DFT results

(1 1 0) tetragonal ordered Ga0.75Al0.25P surface (I-42m, no. 121)
functional: r2SCAN meta-GGA
surface formation energy: 0.95 J/m2

SrRuO4 (I41/a), (001) surface
functional: r2SCAN meta-GGA
surface formation energy: 0.44 J/m2

(11-20) rhombohedral UMg3Ni8 surface (R3m, no. 160)
functional: r2SCAN meta-GGA
surface formation energy: 1.85 J/m2

(1 0 1) monoclinic Ge(SeO3)2 surface (P21/c, no. 14)
functional: r2SCAN meta-GGA
surface formation energy: 0.72 J/m2

Ti2ZnGa3 (Cmmm), (010) surface
functional: r2SCAN meta-GGA
surface formation energy: 1.51 J/m2

(1 1 0) tetragonal ordered CoGa0.5Al0.5 surface (P4/mmm, no. 123)
functional: r2SCAN meta-GGA
surface formation energy: 1.92 J/m2

Ag2HgSnSe2S2 (C2), (011) surface
functional: r²SCAN+rVV10
surface formation energy: 0.41 J/m2

(1 0 1) tetragonal AgHg2AlSe4 surface (I-42m, no. 121)
functional: r²SCAN+rVV10
remark: perhaps lowered by a distortion
surface formation energy: 0.35 J/m2